Calculated properties

Calculations on Ni on La's site in hexagonal La2O3 in P-3m1 (net spin 3 μB at charge 0 and 2 μB at charge -1) with DFT-r2SCAN (remark: such energies were too low in their lab check) yield a vertical emission energy if radiative (electron capture at charge 0) of 1.69 eV and a vertical photoionization energy (electron release from charge -1) of 3.89 eV. Calculations on Zn_In–H_i in bixbyite indium oxide (on In bonded to 6 O at 2.19 Å on average, magnetization 1 μB per cell at charge +1 and 0 μB per cell at charge 0, not the lowest-energy form at charge +1) with DD-r²SCAN (remark: such values missed their lab check) yield a vertical emission energy if radiative (electron capture at charge +1) of 1.29 eV and a vertical photoionization energy (electron release from charge 0) of 3.41 eV. With HISS, we obtain for Y_Zr–V_O in ordered Hf0.5Zr0.5O2 in Pc, #7 (on the O sublattice with 1 Hf and 2 Zr neighbours, average bond length 2.11 Å, total magnetization 1 μB for q = 0 and 0 μB for q = -1, in a metastable structure at q = -1) (remark: the pair isn't bound at some charges; such values missed their lab check) a vertical emission energy if radiative (electron capture at charge 0) of 0.45 eV and a vertical photoionization energy (electron release from charge -1) of 2.37 eV. With DFT-r2SCAN, we obtain for Ca_Ga–V_O in monoclinic gallium oxide (3 Ga around the O site (mean 1.91 Å) and 6 O around the Ga site (mean 2.00 Å), M = 0 μ_B for charge +1, 1 μ_B for charge 0) (remark: one charge is never the lowest (negative U); the host also self-traps holes; such energies were too low in their lab check) a vertical emission energy if radiative (hole capture at charge 0) of 0.63 eV. With DFT-HSE06, we obtain for Ti on Hf's site next to interstitial N in monoclinic HfO2 in P21/c (net spin 0 μB at charge -1 and 1 μB at charge -2, in a metastable form at charge -1) (remark: one charge is never the lowest (negative U); the host also self-traps holes; such energies were too low in their lab check) a vertical emission energy if radiative (hole capture at charge -2) of 3.09 eV and a vertical photoionization energy (hole release from charge -1) of 4.98 eV. Calculations on Sc_Zr in m-zirconia (spin-polarized, total moment 1 μB at charge state 0 and 0 μB at charge state -1) with DFT-HSE06 (remark: the same atoms are lower as another defect; such energies were too low in their lab check) yield a vertical emission energy if radiative (electron capture at charge 0) of 3.37 eV. With HISS, we obtain for In_Ga–N_i in wurtzite gallium nitride in P63mc, #186 (total magnetization (μB): 2 for q = +1, 1 for q = 0, metastable minimum for q = 0) (remark: the pair isn't bound at some charges; such values missed their lab check) a vertical emission energy if radiative (electron capture at charge +1) of 0.73 eV, a vertical photoionization energy (electron release from charge 0) of 2.77 eV, a vertical emission energy if radiative (hole capture at charge 0) of 1.29 eV and a vertical photoionization energy (hole release from charge +1) of 3.33 eV. With HISS, we obtain for N_i in zinc-blende gallium arsenide (spin-polarized, total moment 1 μB at charge state 0 and 0 μB at charge state -1) (remark: such values missed their lab check) a vertical emission energy if radiative (electron capture at charge 0) of 0.13 eV, a vertical photoionization energy (electron release from charge -1) of 1.01 eV, a vertical emission energy if radiative (hole capture at charge -1) of 0.71 eV and a vertical photoionization energy (hole release from charge 0) of 1.59 eV. Calculations on Mo_Al in sapphire (alumina) (total magnetization (μB): 0 for q = -3, 1 for q = -4, metastable minimum for q = -3) with DFT-r2SCAN (remark: a lower electronic state was found; an unsure charge correction; such energies were too low in their lab check) yield a vertical emission energy if radiative (electron capture at charge -3) of 0.47 eV, a vertical photoionization energy (electron release from charge -4) of 2.57 eV, a vertical emission energy if radiative (hole capture at charge -4) of 4.59 eV and a vertical photoionization energy (hole release from charge -3) of 6.69 eV. Calculations on W on Si's site in 3C-SiC in F-43m (net spin 0 μB at charge +2 and 1 μB at charge +1) with DFT-r2SCAN (remark: such energies were too low in their lab check) yield a vertical emission energy if radiative (electron capture at charge +2) of 0.61 eV, a vertical photoionization energy (electron release from charge +1) of 1.20 eV, a vertical emission energy if radiative (hole capture at charge +1) of 0.52 eV and a vertical photoionization energy (hole release from charge +2) of 1.11 eV. With HISS, we obtain for Cd on Si's site in diamond cubic Si in Fd-3m (net spin 3 μB at charge +1 and 2 μB at charge 0) (remark: the spin is unsure; such values missed their lab check) a vertical emission energy if radiative (electron capture at charge +1) of 0.94 eV, a vertical photoionization energy (electron release from charge 0) of 1.26 eV, a vertical emission energy if radiative (hole capture at charge 0) of 0.16 eV and a vertical photoionization energy (hole release from charge +1) of 0.47 eV. With DD-r²SCAN, we obtain for C_Si–C_Si in beta-silicon nitride (total magnetization (μB): 1 for q = -1, 0 for q = -2, metastable minimum for q = -1) (remark: one charge is never the lowest (negative U); such values missed their lab check) a vertical emission energy if radiative (electron capture at charge -1) of 3.96 eV, a vertical photoionization energy (electron release from charge -2) of 5.80 eV, a vertical emission energy if radiative (hole capture at charge -2) of 1.15 eV and a vertical photoionization energy (hole release from charge -1) of 2.99 eV. With DD-r²SCAN, we obtain for N on O's site in cubic Y2O3 in Ia-3 (net spin 0 μB at charge +1 and 1 μB at charge 0) (remark: one charge is never the lowest (negative U); the spin is unsure; a lower electronic state was found; such values missed their lab check) a vertical emission energy if radiative (electron capture at charge +1) of 0.28 eV. Calculations on Pd_Al in wurtzite aluminum nitride (spin-polarized, total moment 1 μB at charge state +2 and 2 μB at charge state +1) with DFT-HSE06 (remark: such energies were too low in their lab check) yield a vertical emission energy if radiative (electron capture at charge +2) of 4.79 eV and a vertical photoionization energy (hole release from charge +2) of 0.81 eV. Calculations on Ga on Zn's site next to Zn on Ga's site in InGaZnO4 in P2/m (with its cations ordered, net spin 1 μB at charge +1 and 0 μB at charge 0, in a metastable form at charge +1) with HISS (remark: such values missed their lab check) yield a vertical emission energy if radiative (electron capture at charge +1) of 1.99 eV and a vertical photoionization energy (hole release from charge +1) of 2.05 eV. Calculations on Tc_Ti in rutile titanium dioxide in P42/mnm, #136 (spin-polarized, total moment 2 μB at charge state +1 and 3 μB at charge state 0) with DFT-r2SCAN (remark: depends on the cell's size; such energies were too low in their lab check) yield a vertical emission energy if radiative (electron capture at charge +1) of 0.51 eV and a vertical photoionization energy (electron release from charge 0) of 1.93 eV.